Task: estimate the r2SCAN+rVV10 result for NpAuCl6 [P-1, triclinic].
Answer: nearest neighbours (Au–Cl) 2.29 Å and nearest neighbours (Np–Cl) 2.47 Å

Q: What does r2SCAN shifted to the HSE06 gap give for TiK3OF5 [Cm, monoclinic]?
A: The refractive index at long wavelengths is 1.50, the electronic permittivity is 2.26, the refractive index at 589 nm is 1.52, the birefringence at long wavelengths is 0.122, the birefringence at 589 nm is 0.132 and the Abbe number is 56.

Q: What does r²SCAN give for SnGa3Pt4Y2 [P-4m2, tetragonal]?
A: The wavelength (dip in reflectance) is 400 nm and the reflectance (dip in reflectance) is 38 %.

Q: What does r²SCAN give for ScMnLa2S6 [P2_1/c, monoclinic]?
A: The mean Bader basin volume (La) is 20.5 Å³, the mean Bader basin volume (Mn) is 10.2 Å³, the mean Bader basin volume (Sc) is 10.0 Å³ and the mean Bader basin volume (S) is 26.4 Å³.

Task: estimate the r2SCAN+rVV10 result for SnMgCa2Cl8 [P2/m, monoclinic].
Answer: electron density of states mass 2.4 m_e, effective density of conduction states at 300 K 9.3e+19 per cm³, distance to the next conduction band 0.58 eV, hole mass 1.0 m_e, hole density of states mass 1.6 m_e and effective density of valence states at 300 K 4.9e+19 per cm³

Q: What does r2SCAN shifted to the HSE06 gap give for LiP [P212121]?
A: The theoretical onset above band gap is 0.22 eV, the onset of direct absorption at 10 per μm is 2.41 eV, the direct absorption at 589 nm is 5.0 per μm and the efficiency of an ideal solar cell 0.5 μm thick by direct absorption is 21.8 %.

Task: estimate the r²SCAN result for Ni3Rh2Cu [Fddd].
Answer: plasma frequency 3.70 eV, rms Fermi velocity 2.67 ×10⁵ m/s, resistivity times mean free path 12.5 ×10⁻¹⁶ Ω m², lowest plasma frequency 3.37 eV, highest plasma frequency 3.89 eV and resistivity times mean free path along best axis 11.7 ×10⁻¹⁶ Ω m²

Q: What does r²SCAN give for CrB-type GaLu?
A: The mean spins with what they induce (Lu) is 0.20 μB.

Task: estimate the r²SCAN result for ordered Ta1.5Nb1.5Rh [Pmm2, orthorhombic].
Answer: plasma frequency 3.73 eV, rms Fermi velocity 4.50 ×10⁵ m/s, resistivity times mean free path 16.5 ×10⁻¹⁶ Ω m², lowest plasma frequency 3.70 eV, highest plasma frequency 3.76 eV and resistivity times mean free path along best axis 15.7 ×10⁻¹⁶ Ω m²

Q: What does r²SCAN give for MgLa2Ge6 [C2/m, monoclinic]?
A: The energy of formation is -0.58 eV/atom.

Task: estimate the r²SCAN result for CdCuCsO2 [P2/c, monoclinic].
Answer: quadrupole coupling size (Cu) 53.1 MHz, highest NQR line (Cu) 26.8 MHz, field gradient Vzz (Cd) -9.62 ×10²¹ V/m², field gradient's asymmetry (Cd) 0.01, field gradient Vzz (O) -2.00 ×10²¹ V/m² and field gradient's asymmetry (O) 0.86

Q: What does r2SCAN+rVV10 give for Np2TlRb3Te6 [C2/m, monoclinic]?
A: The mean Bader charge (Rb) is 0.78 e, the mean Bader charge (Tl) is 0.45 e, the mean Bader charge (Np) is 1.69 e and the mean Bader charge (Te) is -1.02 e.

Q: What does r²SCAN give for In2Cu [C2/c, monoclinic]?
A: The unscreened plasma energy of free electrons is 9.10 eV, the least unscreened plasma energy over polarisations is 8.97 eV, the lowest plasmon is 11.89 eV, the plasmonic quality −ε1/ε2 at 633 nm is 0.98, the sunlight absorbed by an opaque piece is 17 % and the daylight through a 10 nm film is 13 %.

Q: What does r2SCAN+rVV10 give for HfBi [Pmmn]?
A: The bulk modulus is 47 GPa.

Task: estimate the r²SCAN result for Al3Pd12V [P4/mmm, tetragonal].
Answer: nearest neighbours (Pd–Al) 2.69 Å, nearest neighbours (Pd–Pd) 2.72 Å and nearest neighbours (V–Pd) 2.72 Å

Q: What does r²SCAN give for Au3Ag3Pt2 [Pmmm, orthorhombic]?
A: The states at Fermi level with spin-orbit coupling is 0.32 per eV per atom.